Computed values

BaMgPt2O6 (C2221)
functional: r²SCAN
total magnetic moment per atom: 0.00 μB/atom

Sn2Sb2Te2S3 (P-3m1, #164)
functional: HSE06+D3
total magnetic moment per atom: 0.00 μB/atom

ordered In0.25Ga0.25Al0.5Sb (P-42m, #111)
functional: r2SCAN+rVV10
total magnetic moment per atom: 0.00 μB/atom

RbZnAlAs2 (I-4m2, #119)
functional: r²SCAN
total magnetic moment per atom: 0.00 μB/atom

Sn2SeS (Pmc21)
functional: r2SCAN+rVV10
total magnetic moment per atom: 0.00 μB/atom

Ca8Cr3IrV4O24 (P-1, #2)
functional: r2SCAN+U
total magnetic moment per atom: 0.00 μB/atom

ordered Ga0.5Al1.5Se3 (P6, #168)
functional: r²SCAN
total magnetic moment per atom: 0.00 μB/atom

Ag2MgSnSe4 (I-4, #82)
functional: r²SCAN
total magnetic moment per atom: 0.00 μB/atom